DFT results

Calculations on hexagonal close-packed Rh (at p = 1.5 GPa) with PBEsol yield a lowest ω$_{opt}$(Γ) (< 0 if imaginary) of 160.8 cm^-1.
Calculations on Cu2GaAlO4 in P-3m1 with MACE-MPA-0 (machine-learned potential) yield a lowest ω$_{opt}$(Γ) (< 0 if imaginary) of 62.41 cm^-1.